Computed values

Mn2Si3 (P-4c2) / r²SCAN / computed band gap: 0.0 eV
Bi2Sn2Se5 (P-3m1) / HSE06 / computed band gap: 0.7 eV
Ge31Si (P3m1) / HSE06 / computed band gap: 0.7 eV
Li2TiWO6 (R3) / r2SCANh / computed band gap: 5.0 eV
Ca6FeN5 (C2) / r²SCAN / computed band gap: 1.0 eV
Li2LaGaSe4 (I-42m) / HSE06 / computed band gap: 2.5 eV
KBC5 (Pmm2) / HSE06 / computed band gap: 0.3 eV
InF3 (Cmcm) / HSE06 / computed band gap: 6.5 eV [lab value: InF3 (R-3c): band gap = 8.2 eV]